Simulation summary

* Cs2Ag2GeTe4 (Ibam): HSE06 hybrid DFT computed band gap 1.5 eV
* monoclinic MgV₂F₆ (P2, #3): GGA-PBE magnetization M 0.3 μB/atom
* Rb3Bi2Br9 (R3): r2SCAN meta-GGA density 3.97 g/cc, formation energy ΔEcp relative to the most competing phases 43 meV/atom, atomization energy per atom 2.69 eV per atom; vs lab value: Rb3Bi2Br9 (phase not stated): density = 4.51 g/cm³ (single crystal)
* monoclinic Li₅Ta₃S₁₀ (C2/m, #12), no spin: r2SCAN meta-GGA average volume per atom 18 Å3/atom
* orthorhombic HgBrCl (Pnma, #62): rev-vdW-DF2 lattice energy UL 74.1 kJ/mol
* tetragonal BaAg₂Ge₂ (I4/mmm, #139): GGA-PBEsol formation energy -0.4 eV per atom
* YPt2Ga3 (Cmmm): r2SCAN meta-GGA magnetization M 0.0 μB/atom
* PbYCl5 (P21/c): r2SCAN+rVV10 average volume per atom 25 Å3/atom